DFT results

Crystal, Symmetry, Case, Theory, Remark, Result
CuIn2PSe2 (100), I-4m2, film 10.3 angstroms in thickness, r2SCAN+SOC, -, specific surface energy 0.58 J m-2
LaNiN, P42/mmc, -, PBEsol+DMFT, -, largest screened d-shell local moment in the paramagnetic phase 0.024 μB; largest instantaneous d-electron local moment 0.873 μB
Al9Mo2Ni, P1, "neutral N_i center, 36-atom host supercell", r2SCAN+rVV10, -, N(E) within ~0.4 eV of E_F 0.363 states/eV per atom
AlTa5W4, P4/mmm, -, DFT-PBEsol, -, bulk modulus B_0 238 GPa
Fe2NiGa, F-43m, "(110) surface, 8.0 Å film", N12, -, net magnetic moment μ 1.22 μB/atom
In5GaAs2Sb4, Pm, "neutral Sb interstitial, 24-atom cell, from the pure elements", PET-MAD-S 1.6 (machine-learned potential), -, defect formation energy 0.82 eV
Lu3BiO3, C2/m, "Te substituting for Bi, 1 in 4", DFT (r2SCAN), -, a 12.68 Å; unit cell dimension b 3.808 Å; c lattice constant 11.47 Å; average bond length at the dopant site (21 nearest neighbors) 3.534 Å; per-atom volume change ΔV/V_0 -0.370 %
GaInN3Sc, Cc, -, DFT-PBEsol, doubtful: it relaxed to a cell whose proportions differ from the given one's by over 8%, cell volume per atom 13.6 Å3/atom